With PBE, we obtain for the (10-11) surface of PdIr in R-3m (7.1 Å film) (remark: doubtful: it includes the strain energy of another functional's geometry) an E<sub>surf</sub> of 2.0 J m⁻².
With EAM (force field), we obtain for trigonal CuAl<sub>2</sub>(10-10) surface in #164 (12.3 Å film) an E<sub>surf</sub> of 1.2 J m⁻².
With PBE, we obtain for tetragonal SnHfSe<sub>4</sub>(001) surface in #88 (3.4 Å film) an E<sub>surf</sub> of 0.3 J m⁻².
With SCAN, we obtain for the (11-20) surface of Al2AsSb in R3m (12.6 Å film) (remark: doubtful: it includes the strain energy of another functional's geometry) an E<sub>surf</sub> of 0.7 J m⁻².
Calculations on tetragonal In<sub>3</sub>P<sub>2</sub>Sb(100) surface in #119 (6.6 Å film) with PBEsol (remark: doubtful: it includes the strain energy of another functional's geometry) yield an E<sub>surf</sub> of 0.6 J m⁻².
With PBE+U, we obtain for the (110) surface of anatase TiO2 in I41/amd (4.0 Å film) (remark: doubtful: it includes the strain energy of another functional's geometry) an E<sub>surf</sub> of 1.6 J m⁻². As measured, TiO2 (anatase, I41/amd) has a mean surface energy of 0.7 J/m².
With SevenNet-0 (machine-learned potential), we obtain for the (110) surface of TiSi in Fm-3m (3.6 Å film) an E<sub>surf</sub> of 1.6 J m⁻².
Calculations on rock-salt CdS(110) surface in #225 (13.4 Å film) with LDA (remark: doubtful: it includes the strain energy of another functional's geometry) yield an E<sub>surf</sub> of 0.8 J m⁻².
Calculations on wurtzite MgO(10-10) surface (17.2 Å film) with rigid-ion Morse (force field) yield an E<sub>surf</sub> of 1.2 J m⁻². Measurements on MgO (Fm-3m) find a surface energy of 1.2 J/m² (single crystal, solid-vapour).
Calculations on CaF2-type In<sub>2</sub>Au(111) surface (7.7 Å film) with PBE yield an E<sub>surf</sub> of 0.5 J m⁻².
With EAM (force field), we obtain for monoclinic Ni<sub>2</sub>Fe<sub>3</sub>(110) surface in #12 (3.8 Å film) an E<sub>surf</sub> of 1.8 J m⁻².
Calculations on rhombohedral AlCo(11-20) surface in #166 (8.1 Å film) with PBEsol (remark: doubtful: it includes the strain energy of another functional's geometry) yield an E<sub>surf</sub> of 2.1 J m⁻².
Calculations on the (100) surface of Mg3Zn2O5 in C2/m (8.6 Å film) with PBE+U (remark: doubtful: it includes the strain energy of another functional's geometry) yield an E<sub>surf</sub> of 2.6 J m⁻².
Calculations on the (11-20) surface of FeNiTe2 in P-3m1 (3.9 Å film) with PET-OMat-S (machine-learned potential) yield an E<sub>surf</sub> of 0.1 J m⁻².
Calculations on trigonal Mg<sub>3</sub>HgS<sub>2</sub>Se<sub>2</sub>(11-20) surface in #156 (10.4 Å film) with r2SCAN yield an E<sub>surf</sub> of 0.5 J m⁻².
With r²SCAN+rVV10, we obtain for the (010) surface of Sc2GeHfO7 in Cm (13.2 Å film) (remark: doubtful: it includes the strain energy of another functional's geometry) an E<sub>surf</sub> of 1.5 J m⁻².
With PBEsol, we obtain for the (100) surface plane of neighborite (MgNaF<sub>3</sub>) (11.0 Å film) an E<sub>surf</sub> of 0.7 J m⁻².
Calculations on orthorhombic Al<sub>3</sub>As<sub>2</sub>Sb(100) surface in #44 (4.1 Å film) with MACE-MPA-0 (machine-learned potential) yield an E<sub>surf</sub> of 0.5 J m⁻².
Calculations on B2 CsCl(110) surface (23.0 Å film) with r2SCAN (remark: doubtful: it includes the strain energy of another functional's geometry) yield an E<sub>surf</sub> of 0.2 J m⁻².
Calculations on the (110) surface plane of beta-brass (ZnCu) in #221 (10.3 Å film) with PBEsol yield an E<sub>surf</sub> of 1.4 J m⁻².
Calculations on rhombohedral Al<sub>3</sub>Co<sub>3</sub>Ti<sub>2</sub>(11-20) surface in #160 (4.1 Å film) with r2SCAN (remark: doubtful: it includes the strain energy of another functional's geometry) yield an E<sub>surf</sub> of 1.5 J m⁻².
Calculations on the (11-20) surface of PbSnSSe in R3m (4.3 Å film) with r²SCAN+rVV10 (remark: doubtful: it includes the strain energy of another functional's geometry) yield an E<sub>surf</sub> of 0.3 J m⁻².
With PET-MAD-S 1.6 (machine-learned potential), we obtain for the (110) surface of MgLiSn in F-43m (11.2 Å film) an E<sub>surf</sub> of 0.3 J m⁻².
With PBE, we obtain for monoclinic Nb<sub>2</sub>CN(010) surface in #12 (6.3 Å film) an E<sub>surf</sub> of 2.5 J m⁻².
Calculations on wurtzite MgS(10-10) surface (10.5 Å film) with WC (remark: doubtful: it includes the strain energy of another functional's geometry) yield an E<sub>surf</sub> of 0.6 J m⁻².
Calculations on orthorhombic SnTiSe<sub>4</sub>(110) surface in #74 (7.8 Å film) with PBE (remark: doubtful: it includes the strain energy of another functional's geometry) yield an E<sub>surf</sub> of 0.2 J m⁻².
Calculations on rhombohedral Zn<sub>2</sub>SeTe(11-20) surface in #160 (6.3 Å film) with PW91 (remark: doubtful: it includes the strain energy of another functional's geometry) yield an E<sub>surf</sub> of 0.3 J m⁻².
With PBEsol, we obtain for the (11-20) surface of WC-type TaC in P-6m2 (6.1 Å film) (remark: doubtful: it includes the strain energy of another functional's geometry) an E<sub>surf</sub> of 2.9 J m⁻². Experimentally, TaC (phase not stated) has a mean surface energy of 1.29 J/m² (1373 K).
With MACE-MPA-0 (machine-learned potential), we obtain for monoclinic Bi<sub>2</sub>O<sub>3</sub>(010) surface (12.1 Å film) an E<sub>surf</sub> of 0.3 J m⁻².
With PBEsol, we obtain for cubic SnS<sub>2</sub>(001) surface in #227 (10.4 Å film) an E<sub>surf</sub> of 0.4 J m⁻².
Calculations on GaInO<sub>3</sub> II(10-10) surface (11.5 Å film) with PET-OMat-S (machine-learned potential) yield an E<sub>surf</sub> of 0.9 J m⁻².
Calculations on the (11-20) surface of PbSnBi2 in P3m1 (7.6 Å film) with PBE yield an E<sub>surf</sub> of 0.3 J m⁻².